{"compound": "P63/mmc C(0001) on R-3 CaPtF6(01-12)", "method": "r2SCAN+rVV10", "minimum atom–atom distance between film and substrate [Å]": 2.76, "interface dipole [eV]": -0.72}
{"compound": "Im-3m Li(110) on P-1 Mg2V2O7(001)", "method": "r2SCAN+rVV10 with HSE06 band edges", "remark": "this method failed a lab check: a barrier's change between two metals on one substrate", "n-type Schottky barrier height [eV]": 0.30, "p-type Schottky barrier height [eV]": 3.92}
{"compound": "Co3Nb on amorphous Al2O3", "method": "r2SCAN with HSE06 band edges", "remark": "a learned potential made the glass; doubtful", "p-type Schottky barrier height [eV]": 3.998}
{"compound": "In0.3125Al0.6875P/GaAs on GaAs(001)", "method": "HSE06+SOC", "conduction band step from In0.3125Al0.6875P to GaAs [eV]": 0.004, "valence band step from GaAs to In0.3125Al0.6875P [eV]": -0.786, "computed band gap of In0.3125Al0.6875P [eV]": 2.087, "computed band gap of GaAs [eV]": 1.304}
{"compound": "CdZnTe2(112) (P-4m2) [zincblende (110)] covered by HfS2(0001) (P-3m1)", "method": "r2SCAN+rVV10", "work of separation per unit area [J/m^2]": 0.19, "minimum atom–atom distance between film and substrate [Å]": 3.54, "interface dipole [eV]": 0.11}
{"compound": "Be contact on InGaP2(001)", "method": "r2SCAN with HSE06 band edges", "remark": "this method failed a lab check: a barrier's change between two contacts on one III–V crystal; this method failed a lab check: a barrier's change between two nitrides or other such compounds on Si or Ge", "n-type Schottky barrier height [eV]": 0.59, "p-type Schottky barrier height [eV]": 1.15}
{"compound": "ZrSi2 contact on Si(001), with interfacial O", "method": "r2SCAN with HSE06 band edges", "remark": "this method failed its lab check", "n-type Schottky barrier height [eV]": 0.33, "p-type Schottky barrier height [eV]": 0.79}
{"compound": "LaAlO3(11−20) (rhombohedral perovskite structure)/Pt(111) interface", "method": "r2SCAN+rVV10 with HSE06 band edges", "n-type Schottky barrier height [eV]": 2.44}
{"compound": "AlAs0.125Sb0.875/In0.125Al0.875As0.3125Sb0.6875 on a (001) InAs substrate", "method": "HSE06+SOC", "conduction band step from AlAs0.125Sb0.875 to In0.125Al0.875As0.3125Sb0.6875 [eV]": -0.063, "valence band step from In0.125Al0.875As0.3125Sb0.6875 to AlAs0.125Sb0.875 [eV]": 0.014, "computed band gap of AlAs0.125Sb0.875 [eV]": 1.497, "computed band gap of In0.125Al0.875As0.3125Sb0.6875 [eV]": 1.448}
{"compound": "Ag(100) (Fm-3m) covered by MgAl2O4(100) (Fd-3m)", "method": "r2SCAN+rVV10", "remark": "this method missed its lab check", "film material's bulk k-value (static, out-of-plane)": 7.88, "optical dielectric constant of the film's bulk crystal along the film normal": 2.94}
{"compound": "La2O3(110) (Ia-3) on a Bi2Al4O9(100) (Pbam) substrate", "method": "r2SCAN+rVV10 with HSE06 band edges", "valence band step from Bi2Al4O9 to La2O3 [eV]": 0.01, "conduction band step from Bi2Al4O9 to La2O3 [eV]": 1.06}
{"compound": "CoB(110) (Pnma) covered by Cu3Sn(001) (Pmmn)", "method": "r2SCAN+rVV10", "work of separation per unit area [J/m^2]": 2.90, "minimum atom–atom distance between film and substrate [Å]": 2.07, "contact potential difference Φ(Cu3Sn) − Φ(CoB) [eV]": -0.68}
{"compound": "Mg2NF(001) (I41/amd) covered by Cu2ZnSiTe4(001) (I-42m)", "method": "r2SCAN+rVV10", "work of separation per unit area [J/m^2]": 0.97, "minimum atom–atom distance between film and substrate [Å]": 1.95, "interface dipole [eV]": 1.08}
{"compound": "monolayer GeSe on Mo(110)", "method": "r2SCAN+rVV10", "remark": "the sheet didn't stay whole", "work of separation without relaxation [J/m^2]": 4.325, "interlayer spacing at the contact [Å]": 2.17, "contact work function [eV]": 4.668, "change in vacuum level upon adsorption of the 2D material [eV]": 0.318}
{"compound": "Si(100) (Fd-3m) covered by ZnO(11-20) (P63mc)", "method": "r2SCAN+rVV10", "work of separation per unit area [J/m^2]": 1.87, "minimum atom–atom distance between film and substrate [Å]": 1.71, "interface dipole [eV]": -0.20}
{"compound": "PtS(101) (P42/mmc) covered by MoO2(001) (P42/mnm)", "method": "r2SCAN+rVV10", "minimum atom–atom distance between film and substrate [Å]": 2.53, "interface dipole [eV]": -0.98}
{"compound": "Al0.4375Ga0.5625As0.75P0.25/AlAs on a (001) GaAs0.625P0.375 substrate", "method": "HSE06+SOC", "conduction band step from Al0.4375Ga0.5625As0.75P0.25 to AlAs [eV]": -0.272, "valence band step from AlAs to Al0.4375Ga0.5625As0.75P0.25 [eV]": 0.191, "computed band gap of Al0.4375Ga0.5625As0.75P0.25 [eV]": 1.926, "computed band gap of AlAs [eV]": 1.845}
{"compound": "ZnSnAs2(110) (I-42d) on a CdSnP2(110) (I-42d) substrate", "method": "HSE", "remark": "not checked against measurements", "valence band step from CdSnP2 to ZnSnAs2 [eV]": 0.42, "conduction band step from CdSnP2 to ZnSnAs2 [eV]": -0.12}
{"compound": "crystalline AuRu/amorphous HfO2 interface, interfacial oxygen 4.5 nm⁻²", "method": "r2SCAN with HSE06 band edges", "remark": "a learned potential made the glass; doubtful", "p-type Schottky barrier height [eV]": 2.352}
{"compound": "Pm-3m SrTiO3(100) on Amm2 BaTiO3(100)", "experiment": "the interface of SrTiO3 with BaTiO3: valence band offset 0 eV (in size)", "method": "r2SCAN+rVV10 with HSE06 band edges", "valence band step from BaTiO3 to SrTiO3 [eV]": 0.09, "conduction band step from BaTiO3 to SrTiO3 [eV]": -0.09}
{"compound": "TiN(001) on ZnO(10−10) (wurtzite structure)", "method": "r2SCAN+rVV10 with HSE06 band edges", "n-type Schottky barrier height [eV]": -0.59}
{"compound": "NiS(02-21) (R3m) contact on SiO2(100) (P41212)", "method": "r2SCAN+rVV10 with HSE06 band edges", "remark": "this method failed a lab check: a barrier's change between two metals on one substrate", "n-type Schottky barrier height [eV]": 4.16, "p-type Schottky barrier height [eV]": 3.40}
{"compound": "Al0.4375Ga0.5625Sb/In0.3125Al0.6875As0.25Sb0.75 on InAs(001)", "method": "HSE06+SOC", "conduction band step from Al0.4375Ga0.5625Sb to In0.3125Al0.6875As0.25Sb0.75 [eV]": 0.000, "valence band step from In0.3125Al0.6875As0.25Sb0.75 to Al0.4375Ga0.5625Sb [eV]": 0.187, "computed band gap of Al0.4375Ga0.5625Sb [eV]": 1.113, "computed band gap of In0.3125Al0.6875As0.25Sb0.75 [eV]": 1.301}
{"compound": "Pnma GeSe(001) on P213 FeSi(110)", "method": "r2SCAN+rVV10 with HSE06 band edges", "valence band step from FeSi to GeSe [eV]": -0.18, "conduction band step from FeSi to GeSe [eV]": -0.30}
{"compound": "In0.0625Al0.9375P0.9375Sb0.0625/Ge on a (110) Ge substrate", "method": "HSE06+SOC", "valence band step from Ge to In0.0625Al0.9375P0.9375Sb0.0625 [eV]": -1.323, "computed band gap of In0.0625Al0.9375P0.9375Sb0.0625 [eV]": 1.867, "computed band gap of Ge [eV]": 0.716}
{"compound": "largely disordered Y3Ni/amorphous Al2O3 interface, interfacial oxygen 2 nm⁻²", "method": "r2SCAN with HSE06 band edges", "remark": "a learned potential made the glass; doubtful", "p-type Schottky barrier height [eV]": 5.07}
{"compound": "KTaO3/Ba0.5Sr0.5TiO3 on a (001) NaTaO3 substrate", "method": "a dielectric-dependent hybrid+SOC", "valence band step from Ba0.5Sr0.5TiO3 to KTaO3 [eV]": -0.583, "computed band gap of KTaO3 [eV]": 3.869, "computed band gap of Ba0.5Sr0.5TiO3 [eV]": 3.300}
{"compound": "Ta2C(0001) (anti-CdI2 structure)/Os(0001) interface", "method": "r2SCAN+rVV10", "interface separation energy [J/m^2]": 6.37, "adhesion work (no more than twice the surface energy of the metal) [J/m^2]": 6.37, "Young–Dupré contact angle [deg]": 42, "metal–substrate distance [Å]": 2.33}
{"compound": "TaSi2 contact on GaN(000-1)", "method": "r²SCAN", "interfacial energy [J/m^2]": 1.62}
{"compound": "single-layer WS2 covered by Mg(OH)2(0001) (P-3m1)", "method": "r2SCAN+rVV10", "remark": "this method missed its lab check", "out-of-plane ε_∞ of the film": 2.55}
{"compound": "AlInP2(100) (P-4m2) [zincblende (110)] covered by AgGaSe2(110) (I-42d), fit 2", "method": "r2SCAN+rVV10", "work of separation per unit interface area [J/m^2]": 0.68, "d_min across the interface [Å]": 2.30, "interface dipole [eV]": 0.11}
{"compound": "CdSe(110) (F-43m) on a ZnTe(110) (F-43m) substrate", "experiment": "the interface of ZnTe with CdSe: valence band offset 0.64 eV (ZnTe's edge is the higher, film)", "method": "HSE", "valence band step from ZnTe to CdSe [eV]": -0.89}